DFT results

Fe3In4 (space group C2/m, no. 12), under 8 GPa pressure by PBEsol → lattice constant a 11.31 Å, lattice constant b 4.168 Å, lattice constant c 5.365 Å, density 8.945 g/cm³, mean distance to the nearest neighbour 2.487 Å, shortest distance from In to its first shell of neighbours 2.541 Å
CoNi3Si8 (space group Cmmm, no. 65) by PBEsol → density of states within about 0.4 eV of the Fermi level 0.204 states/eV per atom
In3B2Sb5 (space group I-4m2) by HSE06 (remark: doubtful: it includes the strain energy of another functional's geometry) → energy of formation 0.24 eV/atom
BaPtSi3 (space group I4mm, no. 107), -4.5% (001) biaxial strain, out-of-plane dimension fixed by PBEsol (remark: without LO-TO splitting) → top optical phonon 390 cm-1
Rh4CuAl3 (space group Pmmm, no. 47), under 1.5 GPa pressure by r2SCAN → volume 13.0 Å³/atom
BaCu2Se2 (space group Pnma), +1.5% biaxial strain in the (001) plane by PBEsol → mean electron mass 0.14 m_e
HfTi2Pt4Sb4 (space group C2, no. 5) by r2SCAN → volume 21.8 Å³/atom
cubic Cs2TiI6 by HSE06 → theoretical smallest direct gap 1.881 eV
Ag6SbPSe6 (space group R3, no. 146), at the lattice parameters of Ag6SbPS6 by r2SCAN → mean distance to the nearest neighbour 2.467 Å, mean distance from the Se site to its 4 nearest neighbours 2.604 Å
Sr2Bi2Se7 (space group Imma, no. 74) by r2SCAN → energy of formation -0.86 eV/atom
CaLa2O4 (space group Fd-3m, no. 227) by PBEsol → energy of formation -3.19 eV/atom
V2Hf2S5Se3 (space group Pm, no. 6) by LDA → density of states within about 0.4 eV of the Fermi level 0.533 states/eV per atom, spin polarisation near the Fermi level 61.15 %, largest spin moment on one atom 1.133 μB
Zr5S2Se4Te4 (space group P3m1, no. 156) by rev-vdW-DF2 → volume 26.5 Å³/atom
Ag2Al (space group Pmmn, no. 59) by r2SCAN → longest distance from Al to its first shell of neighbours 2.968 Å
Ru2RhAgAl6 (space group Amm2, no. 38) by PET-OMat-S (machine-learned potential) → shear modulus (Hill average) 70.24 GPa, Young's modulus (Hill average) 182.3 GPa, Poisson's ratio (Hill average) 0.298, longitudinal speed of sound in a polycrystal 6.066 km/s, transverse speed of sound in a polycrystal 3.254 km/s, elastic Debye temperature 444.8 K
Y3PtCd2 (space group P-3m1, no. 164) by WC → density of states within about 0.2 eV of the Fermi level 0.623 states/eV per atom
CdHgZn2S4 (space group Ama2, no. 40) by HSE06 → theoretical band gap 2.04 eV
Pb3Hg4STe6 (space group R3m, no. 160) by PBEsol (remark: doubtful: the gap is so narrow that the bands may be crossed or inverted) → theoretical band gap 0.02 eV
Nb4Mn2Ir4NiPtAl4 (space group I-42m) by HSE03 → density of states within about 0.4 eV of the Fermi level 0.459 states/eV per atom
Co2Si (space group P63/mmc) by PBEsol → density of states within about 0.2 eV of the Fermi level 0.898 states/eV per atom
In5BAs4Sb2 (space group P3m1) by LDA → volume 27.3 Å³/atom
Pd3Pt2Fe3 (space group R-3m, no. 166) by EAM (force field) (remark: not the ground state) → lowest optical phonon at the zone centre (negative if imaginary) 72.69 cm⁻¹
Ti6MoAl5 (space group Cmmm) by PBEsol → energy of formation -0.33 eV/atom
Pb5Sn2Se7 (space group Immm), Immm order with 29% unlike pairs by HSE12s → theoretical band gap 0.35 eV
Na3BrI2 (space group Imm2, no. 44) by TASK (remark: doubtful) → hole mass (harmonic mean over directions) 2.330 m_e
MgCd2F6 (space group P-31m, no. 162) by r2SCAN → volume 13.1 Å³/atom
SnNi2SeS2 (space group C2/m, no. 12) by HSE06 → theoretical band gap 0.00 eV
C4H10F4SiS2 (space group P21/c, no. 14) by LDA (remark: doubtful) → hole mass (harmonic mean over directions) 9.249 m_e
WFe2Ni (space group P4/mmm, no. 123) by r2SCAN-L → net moment 0.46 μB/atom
MgCd2Zn3S6 (space group P3m1, no. 156), biaxially strained by +1% in the (11-20) plane by r2SCAN → mean electron mass 0.20 m_e
fcc Ar by rVV10 → bulk modulus 5 GPa; vs experiment: bulk modulus = 2.7 GPa (fcc, low temperature)
SrCu2SiS4 (space group P-42c, no. 112), under 6 GPa pressure by GLLB-SC → mean electron mass 0.31 m_e